gas-phase ligand-exchange reaction TaI5 + SiH2Cl2 → TaHI4 + SiHCl2I
functional: CCSD(T)//ωB97X-D3(BJ)
remark: not checked against measurements
heat of reaction ΔH at 298 K: 27.9 kJ mol⁻¹

gas-phase oxidative addition Mo(CH2CHCH2)Cp(CO) + SiH2Cl2 → MoH(CH2CHCH2)(SiHCl2)Cp(CO)
functional: PBE0-D3(BJ)//ωB97X-D3(BJ)
remark: the same calculation in ωB97M-V missed its lab check on transition metals' reaction enthalpies
heat of reaction ΔH at 298 K: -166.4 kJ mol⁻¹

gas-phase reaction Zr(OiPr)4 + NH3 → Zr(NH2)(OiPr)3 + iPrOH
functional: PBE0-D3(BJ)
remark: not checked against measurements
heat of reaction at 298 K (ΔH, negative if exothermic): 78.1 kJ mol⁻¹
ΔS of reaction at T = 298 K and p = 1 bar: 33 J/(mol K)

gas-phase proton-transfer reaction ZrF4 + HCl → ZrClF3 + HF
functional: r2SCAN-D4//ωB97X-D3(BJ)
remark: the same calculation in ωB97M-V missed its lab check on transition metals' reaction enthalpies
heat of reaction ΔH at 298 K: 25.0 kJ mol⁻¹

bimolecular gas-phase insertion step SiH2 + MoOCl4 → MoO(SiH2Cl)Cl3
functional: PBE0-D3(BJ)//ωB97X-D3(BJ)
remark: the same calculation in ωB97M-V missed its lab check on transition metals' reaction enthalpies; a species has a lower, rearranged form
heat of reaction ΔH at 298 K: -303.7 kJ mol⁻¹

vapor-phase oxidative addition (OA) step Ru(CO)3 + HCl → RuHCl(CO)3
functional: PW6B95-D3(BJ)//ωB97X-D3(BJ)
remark: the same calculation in ωB97M-V missed its lab check on transition metals' reaction enthalpies
heat of reaction ΔH at 298 K: -196.6 kJ mol⁻¹

gas-phase reaction SnMe3(iBu) → SnHMe3 + Me2C=CH2
functional: CCSD(T)//PBE0-D3(BJ)
remark: not checked against measurements
heat of reaction at 298 K (ΔH, negative if exothermic): 91.7 kJ mol⁻¹

gas-phase reaction Ga(OtBu)3 + HF → GaF(OtBu)2 + tBuOH
functional: r2SCAN-D4//PBE0-D3(BJ)
remark: not checked against measurements
heat of reaction at 298 K (ΔH, negative if exothermic): -23.4 kJ mol⁻¹

the gas-phase reaction SeH(OiPr) → SeH(OH) + propene
functional: ωB97M-V//PBE0-D3(BJ)
remark: not checked against measurements
heat of reaction at 298 K (ΔH, negative if exothermic): 71.5 kJ mol⁻¹
reaction Gibbs free energy at 298 K and 1 bar: 20 kJ mol⁻¹
reaction Gibbs free energy at 500 K and 1 bar: -16 kJ mol⁻¹
reaction Gibbs free energy at 700 K and 1 bar: -51 kJ mol⁻¹

formation of WO2Cl and HCl from WO2Cl2 and a free H atom via gas-phase abstraction
functional: r2SCAN-D4//ωB97X-D3(BJ)
remark: the same calculation in ωB97M-V missed its lab check on transition metals' reaction enthalpies; strong spin-orbit coupling is left out
heat of reaction ΔH at 298 K: 27.6 kJ mol⁻¹

gas-phase reaction Ru(allyl)2(cod) + NH3 → Ru(allyl)(NH2)(cod) + propene, cod: 1,5-cyclooctadiene
functional: PBE0-D3(BJ)
remark: not checked against measurements
heat of reaction at 298 K (ΔH, negative if exothermic): 88.5 kJ mol⁻¹
ΔS of reaction at T = 298 K and p = 1 bar: 58 J/(mol K)

the gas-phase reaction WBr5 + NH3 → WBr4(NH2) + HBr
functional: ωB97M(2)//PBE0-D3(BJ)
remark: not checked against measurements; spin-orbit coupling is treated only roughly
heat of reaction at 298 K (ΔH, negative if exothermic): -4.6 kJ mol⁻¹

gas-phase reaction AlH2(acac) → AlH(acac) + H, acac: acetylacetonate
functional: PBE0-D3(BJ)
remark: not checked against measurements
ΔH_rxn at 298 K: 330.2 kJ mol⁻¹
molar reaction entropy at 298 K, 1 bar: 109 J/(mol K)

gas-phase reaction SiH3Cl → SiHCl + H2
functional: rev-vdW-DF2//PBE0-D3(BJ)
remark: not checked against measurements
ΔH_rxn at 298 K: 178.7 kJ mol⁻¹

the gas-phase reaction AlH2(NHtBu) → AlH2(NH2) + Me2C=CH2
functional: CCSD(T)//PBE0-D3(BJ)
remark: not checked against measurements
heat of reaction at 298 K (ΔH, negative if exothermic): 58.2 kJ mol⁻¹

gas-phase proton-transfer reaction SnCl2 + CH3OH → Sn(CH3O)Cl + HCl
functional: CCSD(T)//ωB97X-D3(BJ)
heat of reaction ΔH at 298 K: 43.7 kJ mol⁻¹

gas-phase reaction Al(C2H5)2(MeCp) → Al(C2H5)(MeCp)(CH2) + CH3
functional: ωB97M(2)//PBE0-D3(BJ)
remark: not checked against measurements
ΔH_rxn at 298 K: 349.5 kJ mol⁻¹

the gas-phase reaction NbBr3 → NbBr2 + Br
functional: r2SCAN-D4//PBE0-D3(BJ)
remark: not checked against measurements
ΔH_rxn at 298 K: 363.8 kJ mol⁻¹

gas-phase reaction Zr(iBu)Cl3 → ZrHCl3 + Me2C=CH2
functional: r2SCAN-D4//PBE0-D3(BJ)
remark: not checked against measurements
heat of reaction at 298 K (ΔH, negative if exothermic): 129.7 kJ mol⁻¹

the gas-phase reaction Al(iPr-amd)(C2H5)2 → AlH(iPr-amd)(C2H5) + C2H4, iPr-amd: N,N'-diisopropylacetamidinate
functional: r2SCAN+rVV10//PBE0-D3(BJ)
remark: the same calculation in ωB97M-V missed its lab check
ΔH_rxn at 298 K: 128.5 kJ mol⁻¹

gas-phase ligand-exchange reaction RhF6 + SiH2Cl2 → RhHF5 + SiHCl2F
functional: PBE0-D3(BJ)//ωB97X-D3(BJ)
remark: not checked against measurements; a species has a lower, rearranged form
heat of reaction ΔH at 298 K: -194.2 kJ mol⁻¹

gas-phase ligand-exchange reaction TaF5 + SiCl4 → TaClF4 + SiCl3F
functional: PW6B95-D3(BJ)//ωB97X-D3(BJ)
remark: not checked against measurements
heat of reaction ΔH at 298 K: -22.8 kJ mol⁻¹

gas-phase ligand-exchange reaction TaI5 + Zn(C2H5)2 → Ta(C2H5)I4 + Zn(C2H5)I
functional: ωB97M-V//ωB97X-D3(BJ)
remark: not checked against measurements
heat of reaction ΔH at 298 K: -74.2 kJ mol⁻¹
ΔrG(100 °C, 1 bar): -76.5 kJ mol⁻¹
ΔrG(200 °C, 1 bar): -77.4 kJ mol⁻¹
ΔrG(300 °C, 1 bar): -78.5 kJ mol⁻¹
ΔrG(400 °C, 1 bar): -79.5 kJ mol⁻¹

gas-phase reaction between ScCl3 and SiCl3 yielding ScCl2 and SiCl4 by abstraction
functional: ωB97M-V//ωB97X-D3(BJ)
remark: this method missed its lab check on transition metals' reaction enthalpies
heat of reaction ΔH at 298 K: 22.3 kJ mol⁻¹
ΔrG(100 °C, 1 bar): 33.8 kJ mol⁻¹
ΔrG(200 °C, 1 bar): 36.9 kJ mol⁻¹
ΔrG(300 °C, 1 bar): 40.0 kJ mol⁻¹
ΔrG(400 °C, 1 bar): 43.0 kJ mol⁻¹